Crystal; Symmetry; Method; Remark; Result
KAuTe; P63/mmc; PBE; -; net magnetization 0.00 μ_B/atom
V2OCl2; P-3m1; r2SCAN+rVV10; -; "maximum local magnetic moment 2.08 μB; saturation magnetization 0.00 T; FM stabilisation energy against the most favourable competing order -336 meV per magnetic atom"
Li4N4NpZr; No. 164; r2SCAN; -; computed band gap 0.47 eV
F8MnSb; No. 4; r2SCAN+U+rVV10; the magnetic order is undecided; "maximum local magnetic moment 3.16 μB; saturation magnetization 0.32 T; FM stabilisation energy against the most favourable competing order 0.0 meV per magnetic atom"